Computed values

Q: What does r2SCAN ΔSCF on r2SCAN+rVV10 geometries give for a surface Ru atom (bonded to 9 Ru, and to N of the adsorbate; 1.1 Å below the adsorbate-free surface's top heavy atom) beside intact adsorbed SiH3(NMe2) on Ru(0001) surface with a 1/4 ML p(2×2) oxygen adlayer in hcp hollow sites (coverage 0.99 per nm²) (remark: its lab check passed, but had no case like this; at best metastable, as a reacted form is lower)?
A: The core-level Ru 3d5/2 binding energy (from the Fermi level, calibrated to one measured line) is 279.62 eV, the core-level Ru 3d5/2 binding-energy shift (relative to the substrate's own line) is -0.38 eV, the initial-state part of the Ru 3d5/2 shift (relative to the substrate's own line) is -0.33 eV and the final-state (screening) part of the Ru 3d5/2 shift (relative to the substrate's own line) is -0.05 eV.

Q: What does r2SCAN ΔSCF on r2SCAN+rVV10 geometries give for a surface Ru atom (bonded to H, 6 Al and 4 Ru; level with the adsorbate-free surface's top heavy atom) beside intact adsorbed AlEt3 on bare RuAl(110) surface (coverage 1.00 per nm²) (remark: its lab check passed, but had no case like this; its calibration, in a metal, may not carry over)?
A: The core-level Ru 3d5/2 binding energy (from the Fermi level, calibrated to one measured line) is 278.64 eV.

Task: estimate the PBEsol ΔSCF on r2SCAN+rVV10 geometries result for a Ru atom (bonded to 4 O) of intact adsorbed RuO4 on p(2×2)-O/Ir(111) (0.25 ML, fcc hollow) (coverage 0.98 per nm²) (remark: its lab check passed, but had no case like this; its calibration, in a metal, may not carry over; a bond of the surface opens; less sure for a transition metal in a compound).
Answer: core-level Ru 3d5/2 binding energy (from the Fermi level, calibrated to one measured line) 282.23 eV

Q: What does r2SCAN ΔSCF on r2SCAN+rVV10 geometries give for a Ru atom (in C5H5Ru; bonded to 5 C, and to 4 Mo of the surface) of the adsorbed product of the step RuCp2 → Ru(C5H5)* + C5H5* on bare Mo(110) surface (coverage 0.89 per nm²) (remark: its lab check passed, but had no case like this; its calibration, in a metal, may not carry over; the product may have lower forms; less sure for a transition metal in a compound)?
A: The core-level Ru 3d5/2 binding energy (from the Fermi level, calibrated to one measured line) is 279.58 eV.